crystal & case & theory & remark & segregation energy from the energetically most favorable site in bulk iridium (negative if exothermic) [eV] \\
\hline
Th diffusion along the Σ5 (001) twist grain boundary in fcc Ir & - & DFT (PBEsol) & the same calculation in r2SCAN missed its lab check & -3.45 \\
C diffusion along the coincidence interface of Ir(111) with Ta-terminated WC-type TaN(0001) & matched at 16:13 surface cells, rotated by 13.9°, TaN strained by 2.7% and 2.7% & RPBE & the same calculation in r2SCAN missed its lab check; an idealized interface & -1.93 \\